First-principles data

At the DFT-r2SCAN level, Ru$_\text{i}$ in α-Al$_{2}$O$_{3}$ (charge +2, atom: Al with 6 O at 1.81 to 2.07 Å and 1 Ru at 2.27 Å, 2.3 Å from the defect) shows a net Bader charge on Al in the ground state of 2.48 e and a change in Al Bader charge relative to the perfect crystal of -0.03 e.